{"formula": "hexagonal BiInTi₄N₂", "sg": "P6̄m2", "xc": "PET-OMAD-S (machine-learned potential)", "elastic stiffness coefficient c44 [GPa]": 57.58, "polycrystalline Poisson's ratio ν (Hill average)": 0.292, "speed of sound (longitudinal, polycrystalline) [km/s]": 5.253, "transverse sound velocity v_t of the polycrystalline aggregate [km/s]": 2.844, "Debye temperature from elastic wave velocities [K]": 386.9}
{"formula": "hexagonal Sn₂Al₃ZnCa₃", "sg": "P6̄2m", "xc": "PET-OMat-S (machine-learned potential)", "elastic stiffness coefficient c44 [GPa]": 40.12, "polycrystalline Poisson's ratio ν (Hill average)": 0.239, "speed of sound (longitudinal, polycrystalline) [km/s]": 4.690, "transverse sound velocity v_t of the polycrystalline aggregate [km/s]": 2.745, "Debye temperature from elastic wave velocities [K]": 315.9}
{"formula": "tetragonal SiGe₄C₃", "sg": "I4̄2m", "xc": "PET-OMAD-S+D3(BJ) (machine-learned potential)", "elastic stiffness coefficient c44 [GPa]": 132.9, "mixing energy relative to Si₅C₃ and Ge₅C₃ in the I4̄2m structure [meV/atom]": 71.75, "polycrystalline Poisson's ratio ν (Hill average)": 0.208, "H_V (empirical estimate) [GPa]": 15.91, "speed of sound (longitudinal, polycrystalline) [km/s]": 7.293, "transverse sound velocity v_t of the polycrystalline aggregate [km/s]": 4.430}
{"formula": "tetragonal Pd₄RhFe₄", "sg": "I4/mmm", "xc": "PET-OMat-S (machine-learned potential)", "elastic stiffness coefficient c44 [GPa]": 79.41, "polycrystalline Poisson's ratio ν (Hill average)": 0.335, "speed of sound (longitudinal, polycrystalline) [km/s]": 4.832, "transverse sound velocity v_t of the polycrystalline aggregate [km/s]": 2.405, "Debye temperature from elastic wave velocities [K]": 333.8}
{"formula": "TiNi3Al4", "sg": "I4/mmm", "xc": "MEAM (force field)", "remark": "doubtful: it relaxed to a cell whose proportions differ from the given one's by over 8%", "elastic stiffness coefficient c44 [GPa]": 100.9, "polycrystalline Poisson's ratio ν (Hill average)": 0.310, "speed of sound (longitudinal, polycrystalline) [km/s]": 6.769, "transverse sound velocity v_t of the polycrystalline aggregate [km/s]": 3.555, "Debye temperature from elastic wave velocities [K]": 498.5}
{"formula": "Al3B4N6As", "sg": "R3m", "xc": "MACE-MPA-0 (machine-learned potential)", "elastic stiffness coefficient c44 [GPa]": 86.75, "polycrystalline Poisson's ratio ν (Hill average)": 0.317}
{"formula": "cubic FeWV₂", "sg": "Fm3̄m", "xc": "PBEsol", "elastic stiffness coefficient c44 [GPa]": 98.61, "polycrystalline Poisson's ratio ν (Hill average)": 0.297, "speed of sound (longitudinal, polycrystalline) [km/s]": 6.124, "transverse sound velocity v_t of the polycrystalline aggregate [km/s]": 3.289, "Debye temperature from elastic wave velocities [K]": 467.7}
{"formula": "rhombohedral NbTi₃C₂N₂", "sg": "R3m", "xc": "PET-MAD-S 1.6 (machine-learned potential)", "elastic stiffness coefficient c44 [GPa]": 180.3, "polycrystalline Poisson's ratio ν (Hill average)": 0.244, "speed of sound (longitudinal, polycrystalline) [km/s]": 8.823, "transverse sound velocity v_t of the polycrystalline aggregate [km/s]": 5.132, "Debye temperature from elastic wave velocities [K]": 781.8}
{"formula": "Zr3Ti3CoSe2", "sg": "P-62m", "xc": "MACE-MPA-0 (machine-learned potential)", "elastic stiffness coefficient c44 [GPa]": 81.54, "polycrystalline Poisson's ratio ν (Hill average)": 0.320}
{"formula": "tetragonal AuPd₂Hf", "sg": "P4/mmm", "xc": "MACE-MPA-0 (machine-learned potential)", "elastic stiffness coefficient c44 [GPa]": 65.18, "polycrystalline Poisson's ratio ν (Hill average)": 0.351}
{"formula": "tetragonal Cu₄Ag₃", "sg": "I4mm", "xc": "PET-MAD-S 1.6 (machine-learned potential)", "elastic stiffness coefficient c44 [GPa]": 64.33, "polycrystalline Poisson's ratio ν (Hill average)": 0.344}
{"formula": "hexagonal In₂PdIrMg₄", "sg": "P6̄m2", "xc": "MACE-MPA-0 (machine-learned potential)", "elastic stiffness coefficient c44 [GPa]": 24.07, "polycrystalline Poisson's ratio ν (Hill average)": 0.340, "speed of sound (longitudinal, polycrystalline) [km/s]": 4.041, "transverse sound velocity v_t of the polycrystalline aggregate [km/s]": 1.988, "Debye temperature from elastic wave velocities [K]": 244.5}
{"formula": "rhombohedral Sn₂Cu₉Mg", "sg": "R3̄m", "xc": "SevenNet-0 (machine-learned potential)", "elastic stiffness coefficient c44 [GPa]": 17.02, "polycrystalline Poisson's ratio ν (Hill average)": 0.415}
{"formula": "ZrW4Mo5", "sg": "P4/mmm", "xc": "PET-MAD-S 1.6 (machine-learned potential)", "elastic stiffness coefficient c44 [GPa]": 75.90, "polycrystalline Poisson's ratio ν (Hill average)": 0.302, "speed of sound (longitudinal, polycrystalline) [km/s]": 4.871, "transverse sound velocity v_t of the polycrystalline aggregate [km/s]": 2.595, "Debye temperature from elastic wave velocities [K]": 339.3}
{"formula": "trigonal CuPd₂Pt₃", "sg": "P3̄m1", "xc": "MACE-MPA-0 (machine-learned potential)", "elastic stiffness coefficient c44 [GPa]": 48.15, "polycrystalline Poisson's ratio ν (Hill average)": 0.355, "speed of sound (longitudinal, polycrystalline) [km/s]": 4.248, "transverse sound velocity v_t of the polycrystalline aggregate [km/s]": 2.012, "Debye temperature from elastic wave velocities [K]": 273.5}
{"formula": "tetragonal Al₅NiFe₄", "sg": "P4/mmm", "xc": "r2SCAN", "remark": "doubtful: it relaxed to a cell whose proportions differ from the given one's by over 8%", "elastic stiffness coefficient c44 [GPa]": 90.98, "largest atomic spin magnetic moment [Bohr magnetons]": 2.053}
{"formula": "rhombohedral Ag₃Rb₃As₂", "sg": "R3̄m", "xc": "r2SCAN", "elastic stiffness coefficient c44 [GPa]": 11.40, "polycrystalline Poisson's ratio ν (Hill average)": 0.316, "speed of sound (longitudinal, polycrystalline) [km/s]": 2.712, "transverse sound velocity v_t of the polycrystalline aggregate [km/s]": 1.406, "Debye temperature from elastic wave velocities [K]": 150.6}
{"formula": "hexagonal GaZnSr", "sg": "P6₃/mmc", "xc": "PET-OMat-S (machine-learned potential)", "remark": "doubtful: it relaxed to a cell whose proportions differ from the given one's by over 8%", "elastic stiffness coefficient c44 [GPa]": 24.46, "polycrystalline Poisson's ratio ν (Hill average)": 0.266, "speed of sound (longitudinal, polycrystalline) [km/s]": 3.541, "transverse sound velocity v_t of the polycrystalline aggregate [km/s]": 2.001, "Debye temperature from elastic wave velocities [K]": 226.2}
{"formula": "Fe5Co2", "sg": "R-3m", "xc": "EAM (force field)", "elastic stiffness coefficient c44 [GPa]": 63.68, "polycrystalline Poisson's ratio ν (Hill average)": 0.320, "speed of sound (longitudinal, polycrystalline) [km/s]": 5.854, "transverse sound velocity v_t of the polycrystalline aggregate [km/s]": 3.010, "Debye temperature from elastic wave velocities [K]": 444.4}
{"formula": "Z-phase CrTaN", "xc": "MACE-MPA-0 (machine-learned potential)", "elastic stiffness coefficient c44 [GPa]": 108.2, "polycrystalline Poisson's ratio ν (Hill average)": 0.301, "speed of sound (longitudinal, polycrystalline) [km/s]": 5.934, "transverse sound velocity v_t of the polycrystalline aggregate [km/s]": 3.163, "Debye temperature from elastic wave velocities [K]": 470.8}
{"formula": "rhombohedral CrLiSe₂", "sg": "R3̄m", "xc": "PBEsol", "elastic stiffness coefficient c44 [GPa]": 26.87, "largest atomic spin magnetic moment [Bohr magnetons]": 2.934, "polycrystalline Poisson's ratio ν (Hill average)": 0.251, "speed of sound (longitudinal, polycrystalline) [km/s]": 4.444, "transverse sound velocity v_t of the polycrystalline aggregate [km/s]": 2.562, "Debye temperature from elastic wave velocities [K]": 324.2}
{"formula": "YPd3Ga4", "sg": "P4/mmm", "xc": "PET-MAD-S 1.6 (machine-learned potential)", "elastic stiffness coefficient c44 [GPa]": 25.06, "polycrystalline Poisson's ratio ν (Hill average)": 0.439}
{"formula": "PtPdNi2", "sg": "R-3m", "xc": "MACE-MPA-0 (machine-learned potential)", "elastic stiffness coefficient c44 [GPa]": 45.46, "polycrystalline Poisson's ratio ν (Hill average)": 0.355, "speed of sound (longitudinal, polycrystalline) [km/s]": 4.729, "transverse sound velocity v_t of the polycrystalline aggregate [km/s]": 2.243, "Debye temperature from elastic wave velocities [K]": 315.4}
{"formula": "trigonal Ta₂SrBa₃O₉", "sg": "P3̄m1", "xc": "PBEsol", "elastic stiffness coefficient c44 [GPa]": 52.30, "polycrystalline Poisson's ratio ν (Hill average)": 0.283, "speed of sound (longitudinal, polycrystalline) [km/s]": 4.826, "transverse sound velocity v_t of the polycrystalline aggregate [km/s]": 2.656, "Debye temperature from elastic wave velocities [K]": 354.1}
{"formula": "tetragonal Bi₂Mg₂Ba", "sg": "I4/mmm", "xc": "PET-OMAD-S (machine-learned potential)", "elastic stiffness coefficient c44 [GPa]": 9.30, "polycrystalline Poisson's ratio ν (Hill average)": 0.291, "speed of sound (longitudinal, polycrystalline) [km/s]": 2.860, "transverse sound velocity v_t of the polycrystalline aggregate [km/s]": 1.552, "Debye temperature from elastic wave velocities [K]": 163.2}
{"formula": "Ba4MgIn", "sg": "P4/mmm", "xc": "PBEsol", "elastic stiffness coefficient c44 [GPa]": 11.35, "polycrystalline Poisson's ratio ν (Hill average)": 0.226, "speed of sound (longitudinal, polycrystalline) [km/s]": 2.541, "transverse sound velocity v_t of the polycrystalline aggregate [km/s]": 1.512, "Debye temperature from elastic wave velocities [K]": 139.9}
{"formula": "Cu3InSe4", "sg": "I-42m", "xc": "SevenNet-0 (machine-learned potential)", "elastic stiffness coefficient c44 [GPa]": 18.79, "polycrystalline Poisson's ratio ν (Hill average)": 0.400, "speed of sound (longitudinal, polycrystalline) [km/s]": 3.683, "transverse sound velocity v_t of the polycrystalline aggregate [km/s]": 1.506, "Debye temperature from elastic wave velocities [K]": 178.1}
{"formula": "tetragonal Ga₂GeBi", "sg": "I4̄2d", "xc": "SevenNet-l3i5 (machine-learned potential)", "elastic stiffness coefficient c44 [GPa]": 20.36, "polycrystalline Poisson's ratio ν (Hill average)": 0.367}
{"formula": "TlInF3", "sg": "I4/mmm", "xc": "PBEsol", "elastic stiffness coefficient c44 [GPa]": -4.17}
{"formula": "tetragonal NiCoCaSi₂", "sg": "I4̄m2", "xc": "PET-OMat-S (machine-learned potential)", "elastic stiffness coefficient c44 [GPa]": 78.37, "polycrystalline Poisson's ratio ν (Hill average)": 0.263, "speed of sound (longitudinal, polycrystalline) [km/s]": 6.242, "transverse sound velocity v_t of the polycrystalline aggregate [km/s]": 3.541, "Debye temperature from elastic wave velocities [K]": 473.8}
{"formula": "Ag3Al4", "sg": "R-3m", "xc": "EAM (force field)", "remark": "doubtful: it relaxed to a cell whose proportions differ from the given one's by over 8%", "elastic stiffness coefficient c44 [GPa]": 26.54, "polycrystalline Poisson's ratio ν (Hill average)": 0.362, "speed of sound (longitudinal, polycrystalline) [km/s]": 4.734, "transverse sound velocity v_t of the polycrystalline aggregate [km/s]": 2.199, "Debye temperature from elastic wave velocities [K]": 288.6}
{"formula": "Ca3Al2O6", "sg": "I4/mmm", "xc": "rigid-ion Morse (force field)", "elastic stiffness coefficient c44 [GPa]": 64.21, "polycrystalline Poisson's ratio ν (Hill average)": 0.362}